A N_{i} center in B4 ZnO (total magnetic moment 2 μB for q = +1 and 1 μB for q = 0) was studied in HSE06 + one-dimensional multiphonon theory (remark: such values missed their lab check badly, and real capture can be far faster), where its hole capture cross section by direct multiphonon emission at 300 K for the defect in charge state 0 equals 2.9e-18 cm², its hole capture cross section by direct multiphonon emission at 150 K for the defect in charge state 0 equals 9.5e-19 cm², its hole capture cross section by direct multiphonon emission at 450 K for the defect in charge state 0 equals 8.3e-18 cm², its C_p (300 K, direct multiphonon capture, defect charge q = 0 before capture) equals 2.6e-11 cm³/s and its activation energy of the hole capture cross section near 300 K for charge state 0 equals 0.06 eV.
oxygen vacancy in 1:1:2 amorphous In-Ga-Zn oxide (In:Ga:Zn cation ratio) was studied in HISS (remark: a learned potential made the glass; not checked against measurements; in r2SCAN it would probably ionise first at most sites; a larger cell would probably lower r2SCAN's barrier at most sites), where its σ over sites of the lowest single-hop barrier for vacancy migration, charge 0 equals 0.80 eV.